First-principles data

| crystal | case | theory | remark | A_iso(²⁹Si) [MHz] | silicon-29 dipolar hyperfine coupling constant (A∥ − A_iso)/2 [MHz] |
|---|---|---|---|---|---|
| 4H-SiC | (C(Si) + Ga(Si)) complex, 4H polytype, charge 0, spin 1/2, on the hexagonal site of Si and the quasi-cubic site of Si, about Cs symmetry, nucleus: Si with 4 C at 1.87 to 1.93 Å, 1.93 Å from the atom with the most spin, mean of 2 alike | r2SCAN on HSE06 geometries | the isotropic part lacks core polarization | 22.7 | -1.09 |